Simulation summary

We ran optB86b-vdW on trigonal SbAsTe<sub>3</sub> [P-3m1] and found that its E<sub>form</sub> is -0.04 eV/atom.
We ran DFT-HSE06 on Ga3IrSeS2 [Cm] and found that its calculated bandgap energy is 2.38 eV.
We ran r²SCAN+rVV10 on tetragonal CsAlGeS<sub>4</sub> [I-4] and found that its ρ<sub>calc</sub> is 3.04 g/cm3, its signed distance to the hull of all other phases (positive above) is 5 meV/atom and its E<sub>coh</sub> is 4.08 eV/atom.
We ran DD-r²SCANH with spin-orbit coupling on tetragonal Li<sub>2</sub>Mg<sub>2</sub>In<sub>3</sub>P<sub>5</sub> [I-4m2] and found that its minimum direct energy gap less the fundamental gap with the dielectric-dependent hybrid DD-r²SCANH is 0.00 eV.
When monoclinic Li<sub>2</sub>MgTiO<sub>4</sub> [C2] is calculated with DFT-r2SCAN, the magnetic moment is 0.00 μ_B/atom.
When Mg3In [Fm-3m] (compare: structure) is calculated with LDA against the same structure, the ΔE (LDA) relative to the lower-lying structure reported for this attempt is 47 meV/atom.
We ran the Bethe-Salpeter equation (on r²SCAN's bands) on RbYO2 [P63/mmc] (gap: G0W0) and found that its S<sub>1</sub> exciton binding energy (BSE) is 0.665 eV, its energy of the first bright exciton relative to the lowest singlet exciton is 37 meV, its energy spacing from the lowest singlet exciton (S<sub>1</sub>) to the first nondark one is 37 meV, its total oscillator strength f<sub>tot</sub> of the first bright exciton is 1.13 per nm³, its lowest bright exciton oscillator strength for optimally polarised light is 3.4 per nm³ and its E(S<sub>1</sub>) − E(T<sub>1</sub>) is 125.2 meV.
We ran DFT-r2SCAN on tetragonal RhHgCd [I4/mmm] and found that its ρ<sub>calc</sub> is 10.97 g/cm3 and its density of states at the Fermi energy is 0.341 per eV per atom.